Computed values

- WC-type MoC, neutral H in an interstitial position (H_i), 36-atom supercell, referenced to the pure elements: PET-OMat-S (machine-learned potential) formation enthalpy 0.97 eV